{"compound": "Ca4SnO5", "space_group": "I4, No. 79", "method": "GGA-PBEsol", "lattice constant a [Å]": 7.569, "lattice constant c [Å]": 4.949, "density [g/cm³]": 4.205, "mean distance to the nearest neighbour [Å]": 2.259, "mean distance from Sn to its 6 nearest neighbours [Å]": 2.488}
{"compound": "Sc4STe5", "space_group": "P-1", "system": "Se substituting for Te (site 1 of 3), 1 in 15", "method": "r²SCAN", "lattice constant a [Å]": 3.998, "lattice constant b [Å]": 8.113, "lattice constant c [Å]": 9.020, "mean distance from the doped site to its 4 nearest neighbours [Å]": 2.736, "change in volume per atom [%]": -1.371}